| Formula | Space group | Functional | Result |
|---|---|---|---|
| In₄Au₃AgLa₂ | P4̄m2 | r²SCAN | average Bader charge of La 1.62 e; average Bader charge of Ag -0.48 e; average Bader charge of Au -1.24 e; average Bader charge of In 0.24 e |
| Ru₂LaSbN | Cmcm | r²SCAN | average Bader charge of La 1.64 e; average Bader charge of Ru -0.17 e; average Bader charge of Sb -0.06 e; average Bader charge of N -1.23 e |
| Ga₂TaZr | Pnma | r²SCAN | average Bader charge of Zr 1.35 e; average Bader charge of Ta 0.19 e; average Bader charge of Ga -0.77 e |
| ScYCTe | P6₃mc | r²SCAN | average Bader charge of Y 1.79 e; average Bader charge of Sc 1.71 e; average Bader charge of C -2.25 e; average Bader charge of Te -1.25 e |
| FeMnZr | Imma | r²SCAN | average Bader charge of Zr 1.25 e; average Bader charge of Mn -0.46 e; average Bader charge of Fe -0.78 e |
| CrLiFr₂Cl₆ | P3̄m1 | r2SCAN+U+rVV10 | average Bader charge of Fr 0.89 e; average Bader charge of Li 0.90 e; average Bader charge of Cr 1.66 e; average Bader charge of Cl -0.72 e |
| Ir₄Mg₈Ca | I4/mmm | r²SCAN | average Bader charge of Ca 1.35 e; average Bader charge of Mg 1.44 e; average Bader charge of Ir -3.22 e |
| MoSc₃O₇ | C222₁ | r2SCAN+U | average Bader charge of Sc 2.13 e; average Bader charge of Mo 2.70 e; average Bader charge of O -1.30 e |
| Sc₇CBr₁₂ | R3 | r2SCAN+rVV10 | average Bader charge of Sc 1.63 e; average Bader charge of C -2.58 e; average Bader charge of Br -0.74 e |
| SnZrNiS₃ | Cmcm | r2SCAN+rVV10 | average Bader charge of Ni 0.19 e; average Bader charge of Zr 2.06 e; average Bader charge of Sn 0.95 e; average Bader charge of S -1.07 e |
| monoclinic Al₂Nd₄O₉ | - | r²SCAN | average Bader charge of Nd 2.23 e; average Bader charge of Al 2.55 e; average Bader charge of O -1.56 e |
| ZrMg₁₄Ca | P4/mmm | r²SCAN | average Bader charge of Ca 1.15 e; average Bader charge of Mg 0.19 e; average Bader charge of Zr -3.81 e |
| Co₄UB | P6/mmm | r²SCAN | average Bader charge of U 1.39 e; average Bader charge of Co -0.24 e; average Bader charge of B -0.44 e |
| Ti₄Sc₃ | P6₃/m | r²SCAN | average Bader charge of Sc 1.04 e; average Bader charge of Ti -0.78 e |
| GaCr5S8 | Cm | r²SCAN | average Bader charge of Ga 0.70 e; average Bader charge of Cr 1.39 e; average Bader charge of S -0.96 e |
| Cr₃Nb₂Si₃ | Amm2 | r²SCAN | average Bader charge of Nb 0.79 e; average Bader charge of Cr 0.52 e; average Bader charge of Si -1.04 e |
| NiAgNa₂O₄ | P2/m | r2SCAN+U | average Bader charge of Na 0.87 e; average Bader charge of Ag 1.15 e; average Bader charge of Ni 1.43 e; average Bader charge of O -1.08 e |
| Rh₂Ni₂La₃Si₄ | Immm | r²SCAN | average Bader charge of La 1.55 e; average Bader charge of Ni -0.53 e; average Bader charge of Rh -1.21 e; average Bader charge of Si -0.29 e |
| GaSc₄SbO | Cmcm | r²SCAN | average Bader charge of Sc 1.45 e; average Bader charge of Ga -2.22 e; average Bader charge of Sb -2.06 e; average Bader charge of O -1.53 e |
| Pt₂YSi | Pnma | r²SCAN | average Bader charge of Y 1.82 e; average Bader charge of Pt -1.23 e; average Bader charge of Si 0.65 e |
| C₈H₇ClN₂ | C2/c | r2SCAN+rVV10 | average Bader charge of C 0.30 e; average Bader charge of H 0.08 e; average Bader charge of N -1.35 e; average Bader charge of Cl -0.27 e |
| ULiSb₂S₆ | P2₁/c | r2SCAN+rVV10 | average Bader charge of Li 0.90 e; average Bader charge of U 2.17 e; average Bader charge of Sb 1.32 e; average Bader charge of S -0.95 e |
| CsRbHfBr6 | P-31c | r2SCAN+rVV10 | average Bader charge of Cs 0.87 e; average Bader charge of Rb 0.87 e; average Bader charge of Hf 2.35 e; average Bader charge of Br -0.68 e |
| PtKPS₄ | I4/mcm | r2SCAN+rVV10 | average Bader charge of K 0.84 e; average Bader charge of Pt 0.28 e; average Bader charge of P 1.41 e; average Bader charge of S -0.63 e |
| NpMgBr₆ | C2/m | r2SCAN+rVV10 | average Bader charge of Mg 1.72 e; average Bader charge of Np 2.15 e; average Bader charge of Br -0.64 e |
| ZnPd₂CaSr | Imm2 | r²SCAN | average Bader charge of Sr 1.28 e; average Bader charge of Ca 1.35 e; average Bader charge of Pd -1.22 e; average Bader charge of Zn -0.19 e |
| ScPSe₃S | P1̄ | r2SCAN+rVV10 | average Bader charge of Sc 1.81 e; average Bader charge of P 0.75 e; average Bader charge of Se -0.56 e; average Bader charge of S -0.88 e |
| double perovskite ReMnSr₂O₆ | - | r2SCAN+U | average Bader charge of Sr 1.64 e; average Bader charge of Mn 1.57 e; average Bader charge of Re 2.80 e; average Bader charge of O -1.27 e |
| MnBeRb₂S₄ | Fddd | r2SCAN+rVV10 | average Bader charge of Rb 0.84 e; average Bader charge of Be 1.67 e; average Bader charge of Mn 1.22 e; average Bader charge of S -1.14 e |
| Pt₂LuB | P6₂22 | r²SCAN | average Bader charge of Lu 1.83 e; average Bader charge of Pt -1.09 e; average Bader charge of B 0.34 e |
| Y6Ag2In | Immm | r²SCAN | average Bader charge of Y 1.10 e; average Bader charge of Ag -2.08 e; average Bader charge of In -2.47 e |
| Ga₂WTi₈ | C2/m | r²SCAN | average Bader charge of Ti 0.65 e; average Bader charge of W -2.27 e; average Bader charge of Ga -1.45 e |